Computed values

ωB97X-D3(BJ) predicts that gaseous i-C3F7CN (name: heptafluoroisobutyronitrile) has a shortest C-F bond length of 1.328 Å, a longest C-F bond length of 1.364 Å, a shortest C-C bond length of 1.475 Å, a longest C-C bond length of 1.559 Å and a C-N bond length of 1.146 Å.